Computed values

monoclinic Zn2Hg3SeTe4 (space group C2) / MS1 (remark: doubtful: it includes the strain energy of another functional's geometry) / energy of mixing from Zn5SeTe4 and Hg5SeTe4 in the I-4 structure: 4.821 meV/atom
hcp silver(10-11) slab (space group P6_3/mmc), 4.4 Å thick film / BLYP / work function: 4.18 eV [measured: Ag (phase not stated): work function 4.26 eV (polycrystal, not well substantiated, photoelectric)]
rhombohedral BaCoF6(11-20) slab (space group R-3m), 3.6 Å thick film / r2SCAN+rVV10 / largest spin moment on one atom: 3.463 μB
tetragonal Ti2Te (space group I4/mmm) / DFT-PBEsol / volume: 17.7 Å³ per atom